Calculated properties

Cu₂Ti₂GeSiSb₂ in #115 was studied in PET-OMat-S (machine-learned potential), where its lowest optical phonon at the zone centre (negative if imaginary) equals 82.45 cm⁻¹.

Cd₂PbSeTe₂ in #8 was studied in PET-OMAD-S (machine-learned potential), where its lowest optical phonon at the zone centre (negative if imaginary) equals 25.74 cm⁻¹.

Within HISS+SOC, Lu₂Pb₂O₅ in #123 is found to have a lowest optical phonon at the zone centre (negative if imaginary) of -144.7 cm⁻¹.

PtZn7Cd in Fmm2 was studied in MACE-MPA-0 (machine-learned potential), where its lowest optical phonon at the zone centre (negative if imaginary) equals 57.44 cm⁻¹.

RbAuF6 in R-3 was studied in vdW-DF-C09, where its lowest optical phonon at the zone centre (negative if imaginary) equals 81.11 cm⁻¹.

Within MACE-MPA-0 (machine-learned potential), Ga₅Pd₄Co in #123 is found to have a lowest optical phonon at the zone centre (negative if imaginary) of 36.05 cm⁻¹.

Hg₅MgS₆ in #21 was studied in PET-MAD-S 1.6 (machine-learned potential), where its lowest optical phonon at the zone centre (negative if imaginary) equals 18.07 cm⁻¹.

Within PBEsol, RuTi₂C in #194 is found to have a lowest optical phonon at the zone centre (negative if imaginary) of 52.28 cm⁻¹.

Within PBEsol, AlNi₁₂As₃ in #123 is found to have a lowest optical phonon at the zone centre (negative if imaginary) of 73.81 cm⁻¹.

ScHOSe in Cmc21 was studied in MACE-MPA-0+D3(BJ) (machine-learned potential), where its lowest optical phonon at the zone centre (negative if imaginary) equals 57.99 cm⁻¹.

Within PET-OMat-S (machine-learned potential), Zn₃Co₂Ti in #65 is found to have a lowest optical phonon at the zone centre (negative if imaginary) of 55.14 cm⁻¹.

Within MACE-MPA-0 (machine-learned potential), Nb₂Ti₂B₃ in #166 is found to have a lowest optical phonon at the zone centre (negative if imaginary) of 72.07 cm⁻¹.

Fe₃Ti₃CN₅ in #156 was studied in PET-OMat-S (machine-learned potential), where its lowest optical phonon at the zone centre (negative if imaginary) equals -82.76 cm⁻¹.

AgMgCl₃ in #162 was studied in PET-OMAD-S (machine-learned potential), where its lowest optical phonon at the zone centre (negative if imaginary) equals 34.73 cm⁻¹.

Within MACE-MPA-0 (machine-learned potential), TaNb₃C₃ in #160 is found to have a lowest optical phonon at the zone centre (negative if imaginary) of 67.89 cm⁻¹.

triiron nitride (Fe₃N) in #187 was studied in MACE-MPA-0 (machine-learned potential), where its lowest optical phonon at the zone centre (negative if imaginary) equals 74.35 cm⁻¹.

Within PET-MAD-S 1.6 (machine-learned potential), BiNaRb₂ in #194 is found to have a lowest optical phonon at the zone centre (negative if imaginary) of 30.54 cm⁻¹.

WNb₅HfN₇ in #107 was studied in MACE-MPA-0 (machine-learned potential), where its lowest optical phonon at the zone centre (negative if imaginary) equals 49.03 cm⁻¹.

LiAg2PS4 in I-42m was studied in PET-OMat-S (machine-learned potential), where its lowest optical phonon at the zone centre (negative if imaginary) equals 43.79 cm⁻¹.

AlNi₂V in #123 (ε_biax = +2% in the (001) plane, all other strains zero) was studied in PBEsol, where its lowest optical phonon at the zone centre (negative if imaginary) equals 157.9 cm⁻¹.

Within HSE06, Ti6CoPd in Pm-3 is found to have a lowest optical phonon at the zone centre (negative if imaginary) of 12.66 cm⁻¹.

Within SevenNet-l3i5 (machine-learned potential), MgCu5S5Se in P3m1 is found to have a lowest optical phonon at the zone centre (negative if imaginary) of 28.36 cm⁻¹.

zirconium ditelluride (ZrTe₂) in #164 was studied in PBEsol, where its lowest optical phonon at the zone centre (negative if imaginary) equals 99.90 cm⁻¹.

Al₄Co₂TaTi in #25 was studied in PET-OMat-S (machine-learned potential), where its lowest optical phonon at the zone centre (negative if imaginary) equals 70.48 cm⁻¹.

Within PBEsol, IrCr₃N in #221 is found to have a lowest optical phonon at the zone centre (negative if imaginary) of -142.3 cm⁻¹.

BaTa7O9 in P4/mmm was studied in PBEsol, where its lowest optical phonon at the zone centre (negative if imaginary) equals 71.81 cm⁻¹.

CaRuPtSi2 in I-4m2 was studied in SevenNet-l3i5 (machine-learned potential), where its lowest optical phonon at the zone centre (negative if imaginary) equals 124.2 cm⁻¹.

Within WC, zirconium silicon sulfide (ZrSiS) in #129 is found to have a lowest optical phonon at the zone centre (negative if imaginary) of 130.3 cm⁻¹.

ZnTi2Te4 in C2/m was studied in PET-OMat-S (machine-learned potential), where its lowest optical phonon at the zone centre (negative if imaginary) equals 48.51 cm⁻¹.

PtSi₄ in #68 was studied in SevenNet-l3i5 (machine-learned potential), where its lowest optical phonon at the zone centre (negative if imaginary) equals 80.95 cm⁻¹.

Nb2Co5NiAl4 in I4/mmm was studied in PET-OMat-S (machine-learned potential), where its lowest optical phonon at the zone centre (negative if imaginary) equals 117.6 cm⁻¹.

magnesium gallium selenide (MgGa₂Se₄) in #111 was studied in PET-OMat-S (machine-learned potential), where its lowest optical phonon at the zone centre (negative if imaginary) equals 78.45 cm⁻¹.